DFT results

As4CsF13 in I-4 by HSE06@PBE -> calculated band gap 6.89 eV
SnPtS4 in P2/m, +1% biaxial strain in the (001) plane by HSE06@PBE (remark: doubtful: the step to a band edge, which was taken from another method's bands, may not hold here) -> calculated band gap 1.38 eV